Calculated properties

copper(I) telluride (Cu2Te) (space group C2/m), neutral Cu vacancy (V_Cu) (11-fold site), 24 atoms/cell / r²SCAN+D3(BJ)+SOC / density of states within about 0.4 eV of the Fermi energy 0.255 states/eV per atom
LN-type zinc metatitanate / CAM-B3LYP / calculated widest DOS gap near the Fermi level E_F 7.878 eV / calculated gap between the highest occupied and lowest unoccupied levels 7.878 eV [expt.: ZnTiO3 (R-3): band gap 3.1 eV]
perovskite strontium stannate (space group Pnma), Na-on-Sr substitution (Na_Sr), site fraction 1/8 / r2SCAN / ΔE_sub 5.3 eV
LiCrSe2 (space group R-3m) / HISS / magnetic moment per atom 0.8 μB per atom
CdHg5Te6 (space group P1) / PBEsol / calculated gap between the highest occupied and lowest unoccupied levels 0.000 eV
Hf3Ti2TaN6 (space group C2/m), (010) surface, 4.7 Å film / PET-MAD-S 1.6 (machine-learned potential) / E_surf 2.9 J m-2
Ba2PbF6 (space group Immm) / r2SCAN / mean atomic volume 19 A^3/atom
chalcopyrite ZnSnAs2 (space group I-42d), Ta substituting for Sn, 1 in 8 / r2SCAN / net spin magnetization integrated over the cell 1 μB / highest spin magnetic moment among all atomic sites 0.560 μB
(010) SrZnGa2 surface (space group Cmcm), 10.6 Å thick layer / BEEF-vdW / WF 2.9 eV
LaMn2BSi2 (space group P4/mmm) / LDA / density of states within about 0.4 eV of the Fermi energy 0.616 states/eV per atom / spin polarization near the Fermi level -18.26 % / highest spin magnetic moment among all atomic sites 0.913 μB
In5As4Sb (space group Imm2), (100) surface, 6.6 Å film / r2SCAN / ionization potential (IP) 5.1 eV
(010) Zr2CoGa surface (space group P21/m), 11.3 Å thick layer / r2SCAN / density of states within about 0.2 eV of the Fermi energy 0.824 states/eV per atom
Sc3AgAu2Al3 (space group P31c) / HSE06 / formation energy per atom -0.7 eV atom⁻¹
YCo2In (space group Pmma), Al-on-In substitution (Al_In), site fraction 1/8 / PBEsol / density of states within about 0.4 eV of the Fermi energy 1.176 states/eV per atom / spin polarization near the Fermi level -47.64 % / net spin magnetization integrated over the cell 17.02 μB / highest spin magnetic moment among all atomic sites 1.366 μB
Fr2AgAsBr6 (space group Fm-3m), Ba-on-Fr substitution (Ba_Fr), site fraction 1/8 / optB88-vdW (remark: doubtful: it includes the strain energy of another functional's geometry) / ΔE_sub -1.6 eV
InSbO3 (space group R3m), (11-20) surface, 5.9 Å film / LDA (remark: doubtful: the cells may differ in a second way, such as a distortion that only some of them made, so their differences needn't come from the stated change) / electron affinity 4.1 eV